Task: estimate the PET-MAD-S 1.6 (machine-learned potential) result for a (111) slab of cubic Cu (copper) (Fm-3m, No. 225) (6.2-Å-thick slab).
Answer: γ_surf 1.60 J/m2
When Cu (fcc, Fm-3m) is measured, the mean surface energy is 1.7 J/m².

Q: What does WC give for a (11-20) slab of trigonal GaAl2P3 (P3m1, No. 156) (9.7-Å-thick slab)?
A: The ionization potential (IP) is 5.60 eV.

Q: What does MACE-MPA-0 (machine-learned potential) give for PtAu (P-6m2)?
A: The cell volume per atom is 16.8 Å^3/atom.

Q: What does DFT-PBE give for the (11-20) surface of Ga2NP (P3m1) (3.5 Å film)?
A: The electron affinity is 3.14 eV.

Task: estimate the PET-OMat-S+D3(BJ) (machine-learned potential) result for monoclinic Ca2TiMn2O8 (C2/m, No. 12).
Answer: bulk modulus 131 GPa

Task: estimate the DFT-PBEsol result for a neutral O vacancy (site 3 of 4) in orthorhombic Mg5ZnO6 (Cmmm, No. 65) (24-atom cell, μi = μi(pure element)).
Answer: energy of formation 5.66 eV

Task: estimate the r2SCAN+SOC result for a neutral Zr vacancy (site 2 of 2) in tetragonal ordered Zr0.75Ti0.25N (P4/mmm, No. 123) (+0.75% biaxial (001) strain, 32-atom supercell, elemental reference states) (remark: doubtful: it includes the strain energy of another functional's geometry).
Answer: energy of formation 3.13 eV

Q: What does DFT-PBEsol give for F on the O site in hexagonal CaHgOS (P63mc, No. 186) (ε_biaxial = +1.6%, strain plane (0001) in the ordered-cell basis, F doping level 25%)?
A: The unit-cell edge length a is 3.895 angstrom, the c is 12.33 angstrom, the average distance from the dopant site to its 4 nearest neighbors is 2.459 angstrom and the relative change in mean atomic volume is 2.753 %.

Task: estimate the DFT-PBE result for N on the O site (site 1 of 3) in orthorhombic HfGe3O8 (Cmmm, No. 65) (6.25% N substitution).
Answer: calculated maximum gap around the Fermi energy 1.190 eV and calculated energy separation between the highest filled and lowest empty states 1.190 eV

Task: estimate the PW91 result for orthorhombic NbIrSi (Pnma, No. 62).
Answer: calculated band gap 0.00 eV

Task: estimate the DFT-PBE result for a neutral Ge interstitial in trigonal ordered Si0.5Ge0.375Sn0.125 (P3m1, No. 156) (32-atom cell, μi = μi(pure element)).
Answer: energy of formation 1.97 eV

Q: What does DFT-PBE give for Se on the P site in tetragonal LaIrP (I41md, No. 109) (1 of 10 replaced)?
A: The electronic DOS in a window of about ±0.4 eV centered on the Fermi energy is 0.582 states/eV per atom.